Crystal & Case & Functional & Remark & Result \\
\hline
otherwise clean 2×2 adatom reconstruction of Ge(111) & reaction I* + H* → HI(g) (recombinative desorption) at an adatom and the nearest rest atom (Ge-I and Sn-H), 1.66 nm² simulation cell & r²SCAN+rVV10 & - & zero-point correction to ΔE_rxn, to the separated products -0.06 eV \\
H-terminated Si(100)-(2×1) (one H per dimer atom) & etch step (*Si)2(*SiH)SiH + F2(g) → (*Si)(*SiH)SiHF + *SiF (F2 breaking the Si-Si back bond; doped with As; As in place of a subsurface Si, two bonds from the site), lateral cell size: 1.18 nm² & r²SCAN+rVV10 & a state is metallic, and so sensitive to the k-mesh; for very heavy doping, and the dopant's effect is uncertain by about 0.1 eV & ΔZPE_rxn (separated reactants → product) 0.08 eV \\